Calculations on the (11-20) face of trigonal CGeSi2 (P3m1) (6.9 Å film) with DFT-PBEsol (remark: doubtful: the gap is so narrow that the bands may be crossed or inverted) yield a calculated energy band gap of 0.09 eV.
With LDA (VWN), we obtain for cubic Ba2O6WZn (Fm-3m) a calculated energy band gap of 2.93 eV.
Calculations on the (110) face of tetragonal AlMnNiPd (P4mm) (8.3 Å film) with DFT-PBE yield a calculated energy band gap of 0.00 eV.
With DFT-HSE06, we obtain for TiCo2InN (P4/mmm) a calculated energy band gap of 0.00 eV.